r²SCAN+rVV10//rev-vdW-DF2 predicts that the reaction N2H4* + I* → NH2NH* + HI* on the N/Ti-terminated TiN(100) surface (remark: the same calculation in rev-vdW-DF2 missed its lab check; a lower minimum lies just before the saddle; the top lies below the separated reactants or products) has a barrier height from the separately adsorbed reactants of 1.76 eV. CCSD(T)//ωB97X-D3(BJ) predicts that gaseous C2F3 (name: trifluorovinyl radical) (remark: not checked against measurements) has an IE_v of 10.68 eV, an E(neutral) − E(anion) with both at the neutral equilibrium geometry of 1.56 eV and a vertical electron detachment energy of the anion of 3.03 eV. r²SCAN (VASP) predicts that Se_Ag at the (111) CTB in Ag [Fm-3m] has a relaxation volume far from the fault of -0.2 Å³. ωB97M-V/SMD//B3LYP-D4 predicts that the aqueous cleavage of the Si-O bond of Si(OPO(OH)2)(OSiH3)2-OSiH3 (a cluster model of SiO2) by water (in neat water with 3 additional explicit waters, associative route) (remark: this method missed its lab check) has an electronic energy ΔE of the prereaction complex referenced to the free reactants of -65.5 kJ/mol, an electronic energy of the first transition state (Si-O bond formation) relative to the separated reactants of -42.1 kJ/mol, an electronic energy change from the separated reactants to the first intermediate (adduct) of -43.5 kJ/mol, a second-step (H transfer) transition-state electronic energy relative to the reactants at infinite separation of -23.1 kJ/mol, a relative electronic energy of the second intermediate (adduct, separated reactants set to zero) of -36.7 kJ/mol and an electronic energy of the third transition state (hydrogen transfer) with respect to the separated reactants of -24.4 kJ/mol. HSE06 on r²SCAN geometries predicts that a Zn atom (with a share of the trapped electrons; neighbours O at 1.90, 1.97 and 2.48 Å; nearest metal Zn at 2.68 Å; 1.4 Å from the defect) at an O vacancy (charge 0; the missing O was bonded to 1 In and 2 Zn; nearest metals Zn at 1.4 Å, In at 1.7 Å, Zn at 1.8 Å, In at 3.2 Å and Zn at 3.5 Å) in amorphous InGaZnO4 (cooled at 270 K/ps) (remark: such values missed their lab check; a learned potential made the glass; the structure isn't a minimum in HSE06) has a ⁶⁷Zn quadrupole coupling constant (C_Q) of 42.4 MHz and an electric-field-gradient (EFG) asymmetry η of 0.34. DFT (r2SCAN) gives La_Ga in cubic GaP (neutral charge state) (remark: rough, as an atom is too loosely held to be harmonic) a diagonal element of the isotropic on-site force-constant matrix of La of 9.7 eV/Å². DFT (r2SCAN) gives barium-doped ZrO2 in the polar Pca2_1 phase, Ba on 6.25% of cation sites with compensating V_O on 3.12% of O sites (cell relaxed to zero stress, single Zr30Ba2O62 SQS, lowest-energy polarization inversion path found with no imposed uniformity, 32 f.u.) (remark: not checked against measurements) a ferroelectric switching energy barrier of 26.3 meV per formula unit. binary-encounter-Bethe (BEB) theory on Hartree-Fock orbitals with an ωB97M-V threshold predicts that gaseous P(SiH3)2 (name: bis(silyl)phosphorus) (remark: not checked against measurements) has a 70 eV total electron ionisation (EI) cross-section of 12.5 Å², a 100 eV total electron ionisation (EI) cross-section of 11.5 Å², a 200 eV total electron ionisation (EI) cross-section of 8.40 Å², a 500 eV total electron ionisation (EI) cross-section of 4.61 Å² and a 1000 eV total electron ionisation (EI) cross-section of 2.72 Å². hybrid DFT (HSE06) predicts that a self-trapped hole center in the peroxide configuration (q = +2) in amorphous In-Ga-Zn oxide (4:2:3 cation ratio) (residing within a few Å of an O atom with states at the top of the valence band, original first shell: 1 Zn at 1.90 Å, 2 In at 2.04 and 2.17 Å) (remark: a learned potential made the glass; not checked against measurements, and a related check on crystals missed; one site in one model) has a (2+/0) defect level below the bottom of the conduction band of 1.11 eV and a (2+/0) defect level above the top of the valence band of 0.98 eV. r²SCAN + transition-state theory gives oxygen vacancy in amorphous In–Ga–Zn–O (In:Ga:Zn = 3:2:1) (structure 7, 174 atoms per cell) (remark: a learned potential made the glass; not checked against measurements) a base-10 logarithm of the defect diffusivity in cm²/s at 100 °C in the +2 charge state of -15.9, a base-10 logarithm of the defect diffusivity in cm²/s at 200 °C in the +2 charge state of -12.9, a base-10 logarithm of the defect diffusivity in cm²/s at 300 °C in the +2 charge state of -10.9 and a base-10 logarithm of the defect diffusivity in cm²/s at 400 °C in the +2 charge state of -9.6. DFT-PBEsol gives Al2O3 [R-3c] (corundum-type structure, in tension along [2-1-10], other stresses relaxed) (remark: not checked against measurements; in r2SCAN an instability sets in before the peak) an engineering tensile strain at peak stress of 15 %. PBEsol ΔSCF on r²SCAN+rVV10 geometries gives an N atom (bonded to 2 C and Hf, and to Hf of the surface; N-C 1.47 Å, N-Hf 2.28 Å, N-surface Hf 2.29 Å) of intact adsorbed HfCp(NMe2)3 on clean monoclinic HfO2(-111) slab (adsorbate coverage of 0.76 per nm²) (remark: its lab check passed, but had no case like this) a BE(N 1s) relative to E_vac of the surface prior to adsorption (single-line experimental calibration) of 403.11 eV. B2GP-PLYP-D3(BJ)//ωB97X-D3(BJ) gives the process BF(g) + e⁻ → B(g) + F⁺(g) + 2e⁻ (remark: not checked against measurements) a 0 K thermochemical threshold energy of 25.09 eV. RPBE//rev-vdW-DF2 predicts that the decomposition of the BO adsorbate to B and O adatoms on silicon-terminated NbSi2(10-12) (remark: not checked against measurements; the surface itself rearranges) has an energy change of the surface reaction, each species adsorbed on its own of -0.60 eV. ωB97X-D3(BJ) gives the transition state of the gas-phase protolysis Rh(MeCp)(chd) + HCl → Rh(chd)Cl + MeCpH (singlet path; MeCpH: 1-methylcyclopentadiene, chd: 1,3-cyclohexadiene) an absolute value of the imaginary frequency of 225 cm⁻¹ and a Hirshfeld partial charge summed over the first reactant's atoms of 0.49 e. hybrid DFT (HSE06) gives the H_i–H_i complex in monoclinic ZrO2 (q = -1, S = 1/2, approximately C1 symmetry) (remark: this charge is never the stable one) an integrated spin density summed over all H sites of 0.02 electrons, an integrated spin density summed over all O sites of 0.28 electrons and an integrated spin density summed over all Zr sites of 0.70 electrons. rev-vdW-DF2 gives the reaction NiO(EtCp)* → NiO* + (EtCp)* on Ni(111) (remark: this method puts whole depositions too far uphill) an energy change of the surface reaction, each species adsorbed on its own of 0.23 eV. hybrid DFT (HSE06) predicts that interstitial Si inside the layer in free-standing monolayer 2H-MoS2 (remark: the same atoms are lower as another defect; such sites, shapes and spins missed their lab check) has a nearest-neighbor Si–S distance in charge state -1 of 2.13 Å and a Bader charge of the Si atom in charge state -1 of 2.10 e. hybrid DFT (HSE06) predicts that Hf_Ga in zinc blende GaAs [F-43m] (N↑ − N↓ equivalent to 0 μB at q = +1 and 1 μB at q = 0) (remark: such barriers missed their lab check, and real ones can be far lower) has a ΔE_b for electron capture, q = +1 (classical, from potential energy curves along the configuration coordinate) of 0.00 eV and an E_b (Marcus), electron capture, q = +1 of 0.00 eV. ωB97M-V//ωB97X-D3(BJ) gives the gas-phase dissociative electron attachment e⁻ + Ni(EtCp)H → Ni(EtCp)⁻ + H (remark: not checked against measurements; a ground state's spin is unsure) a 0 K thermochemical threshold energy of 2.24 eV. r²SCAN on HSE06 geometries predicts that the P_Si–C_i complex in 4H-SiC (4H polytype, charge +1, spin 1, on the hexagonal site of Si, about Cs symmetry, nucleus: Si with 4 C at 1.79 to 1.88 Å, 1.79 Å from the atom with the most spin, mean of 2 alike) (remark: the isotropic part lacks core polarization) has an A_iso(²⁹Si) of -33.0 MHz and an anisotropic ²⁹Si hyperfine constant b (A∥ = a + 2b) of -4.08 MHz. RPBE//rev-vdW-DF2 predicts that Co/Si-terminated CoSi(100) with adsorbed BN (remark: the same calculation in rev-vdW-DF2 missed its lab check) has an E_f [BH3(g)/NH3(g)/H2(g) reference] of 0.05 eV. TASK on r²SCAN+rVV10 geometries predicts that an MFM capacitor of tetragonal (P4mm) PbTiO3 (001) with its Ir-terminated IrAl(001) top and bottom electrodes shorted (16 cation planes thick, ending in TiO2 below and PbO above, CsCl-type IrAl strained to fit the film, abrupt single-domain model, polarized toward the top interface) (remark: not checked against measurements; the electrode is strained by up to 8.3%) has an out-of-plane electric field in the film (negative when opposite to the polarization) of -0.3 MV/cm. HSE06 on r²SCAN geometries gives an O atom (bonded to 1 In and 3 Zn; 3.90 Å from the defect) at interstitial H (charge +1; as a hydroxyl; nearest metals Zn at 2.3 Å, Zn at 2.3 Å, Zn at 2.7 Å, Zn at 2.7 Å and Ga at 2.8 Å) in amorphous 2:1:3 indium-gallium-zinc oxide (remark: such values missed their lab check; a learned potential made the glass) a NQCC C_Q for ¹⁷O of -2.30 MHz. transition-state theory with Eckart tunneling on r²SCAN-D4//ωB97X-D3(BJ) predicts that the gas-phase silylation reaction SnCl4 + SiH4 → Sn(SiH3)Cl3 + HCl (remark: not checked against measurements) has a log₁₀[k_∞(100 °C)/(cm³ molec⁻¹ s⁻¹)] of -36.4, a log₁₀[k_∞(200 °C)/(cm³ molec⁻¹ s⁻¹)] of -31.4, a log₁₀[k_∞(300 °C)/(cm³ molec⁻¹ s⁻¹)] of -28.0 and a log₁₀[k_∞(400 °C)/(cm³ molec⁻¹ s⁻¹)] of -25.6. PBEsol on HSE06 geometries predicts that the Sb_Si–N_i complex in diamond cubic Si [Fd-3m] (charge +1, spin 1/2, about Cs symmetry, nucleus: Si with 4 Si at 2.34 to 2.36 Å, 5.7 Å from the atom with the most spin, mean of 2 alike) (remark: sensitive to the k-mesh; the isotropic part lacks core polarization) has an A_iso(²⁹Si) of -9.67 MHz and an anisotropic ²⁹Si hyperfine constant b (A∥ = a + 2b) of -1.03 MHz. DFT (r2SCAN) predicts that rock salt GaN with Sc on 20.8% of the cation sites (stress-free, one quasi-random Ga38Sc10N48 cell) (remark: the same calculation in r2SCAN+rVV10 missed its lab check) has a ΔE vs. wurtzite (B4) of 588.7 meV per formula unit. rev-vdW-DF2 predicts that the reaction chain-C6* → 2 CCC* on Si-terminated tetragonal WSi2(112) (chain-C6: a chain of bare carbon atoms) has a stretched C–C distance of the dissociating bond in the transition state of 2.62 Å, a ν‡ (magnitude of the imaginary frequency, fixed slab) of 275 cm⁻¹, a total net Bader charge of the adsorbed species in the TS geometry of -6.21 e and a ΔE_ZPE‡ for the forward reaction of -0.10 eV. hybrid DFT (HSE06) predicts that koutekite (Cu5As2) (r2SCAN-relaxed structure, c < a < b) has a ballistic conductance per unit area across the (001) plane of 0.511 ×10¹⁵ S/m², a ballistic conductance per unit area across the (100) plane of 0.514 ×10¹⁵ S/m², a ballistic conductance per unit area across the (010) plane of 0.490 ×10¹⁵ S/m², a ballistic conductance per unit area across the (110) plane of 0.512 ×10¹⁵ S/m², a ballistic conductance per unit area across the (101) plane of 0.517 ×10¹⁵ S/m² and a ballistic conductance per unit area across the (011) plane of 0.501 ×10¹⁵ S/m². DFT (r2SCAN) predicts that PtSi(010) (MnP prototype) with randomly placed, subsequently annealed O atoms at an areal density of 15.0 per nm² (2-sample average, 134 Å² lateral cell) (remark: not checked against measurements) has a share of surface-reflected electrons that conserve k∥ of 0.38 and an electron interband reflection coefficient of 0.53. ωB97M-V/C-PCM//B3LYP-D4 gives Ti–O bond cleavage by F⁻ in the titanium silicate cluster model Ti(OH)3-OSi(OH)3 in aqueous solution (explicit solvation by 3 further H2O, 1 mol dm⁻³ etchant, mechanism in which the metal first coordinates the new ligand) (remark: this method missed its lab check; the change with temperature is unreliable; the metal has fewer neighbors than in many solids, so may react far more easily than its film; the metal may hold too few waters; ωB97M-V's barriers on metals are below measured ones; forms with a further bridge, which can be much lower, were left out) a log10 of the Eyring rate constant per bond (s⁻¹) at 80 °C and 1 M etchant of 6.1. harmonic transition-state theory on RPBE//rev-vdW-DF2 gives the Langmuir–Hinshelwood step acac(ad) + O(ad) → CH3C(O)CC(CH3)O(ad) + OH(ad) on Ir(211) (acac: acetylacetonate) (remark: a much lower path may exist) a log10 of the forward rate constant in site⁻¹ s⁻¹ at 200 °C and unit coverages of -10.5, a log10 of the forward rate constant in site⁻¹ s⁻¹ at 300 °C and unit coverages of -6.5, a log10 of the forward rate constant in site⁻¹ s⁻¹ at 400 °C and unit coverages of -3.6 and a log10 of the reverse rate coefficient in s⁻¹ per surface site at 300 °C, for unit coverages of the reacting species of -8.4.